Simulation summary

formula & space group & system & theory & remark & result \\
\hline
La2InGe & Amm2 & (010) surface, 4.6 Å film & r2SCAN+D3(BJ)-ATM & - & E_surf 1.15 J/m² \\
(100)-oriented CeAu4Zn2 surface & I4/mmm & thickness t = 3.5 Å & HSE & - & computed energy gap 0.00 eV \\
Au9AgIn2 & P4/mmm & Pd substituting for Au (site 2 of 4), 1 in 18 & WC & doubtful: it includes the strain energy of another functional's geometry & substitution energy -0.67 eV \\
SrHN & Cmcm & (001) surface, 13.6 Å film & r²SCAN & - & E_surf 0.37 J/m² \\
BaPt2Cu2Au & Cccm & - & GGA-PBEsol & - & average DOS within approximately ±0.4 eV of the Fermi level 0.422 states/eV per atom; isotropic shear modulus μ (Hill approximation) 43.93 GPa; modulus of elasticity (Hill average) 117.6 GPa; largest normal-mode wavenumber at the simulation cell's Brillouin-zone center 222.1 cm^-1; energy relative to the composition-weighted average of BaPt2Au3 and BaPt2Cu3 in their P6/mmm forms -9.837 meV atom⁻¹; isotropic Poisson ratio (VRH) 0.339 \\
In3P2As & Pm & neutral In interstitial, 24-atom cell, from the pure elements & PET-MAD-S 1.6 (machine-learned potential) & - & E_f 2.89 eV \\
Hf2NbTi2C5 & R-3m & - & r2SCAN+SOC & - & average DOS within approximately ±0.4 eV of the Fermi level 0.207 states/eV per atom \\
Zr2TiAl3 & P63/mmc & - & r2SCAN+SOC & - & average DOS within approximately ±0.4 eV of the Fermi level 0.860 states/eV per atom \\
Mg2Ga & R32 & - & HSE & doubtful & average DOS within approximately ±0.4 eV of the Fermi level 0.304 states/eV per atom \\
BaN6 & P21/m & As substituting for N (site 5 of 6), 1 in 48 & r²SCAN & doubtful: two programs disagree under PBEsol & substitution energy 3.04 eV \\
InAl4PSb4 & I-4 & - & HSE12 & - & computed energy gap 1.97 eV \\
ScCu6O8 & Fm-3m & neutral O vacancy, 30-atom cell, from the pure elements & DFT-LDA & doubtful: it includes the strain energy of another functional's geometry & E_f 2.60 eV \\
Zn2AlNO2 & Cmc21 & - & HSE & - & computed widest gap in the density of states around EF 3.317 eV; computed energy separation between the highest filled and lowest empty states 3.317 eV \\
La2RuAlO6 & R-3 & (11-20) surface, 8.3 Å film & HSE & - & computed energy gap 1.95 eV \\
InGa3Se4 & Imm2 & Cl(Se) (site 3 of 4), sublattice concentration 1/16 & DFT-LDA & - & computed widest gap in the density of states around EF 0.250 eV; computed energy separation between the highest filled and lowest empty states 0.000 eV \\
BiAlO3 & - & film with its surfaces parallel to the (100) planes, ~8 Å thick, indexed on the ordered crystal's axes, outermost Bi replaced by La & GGA-PBEsol & - & electron affinity χ 2.86 eV \\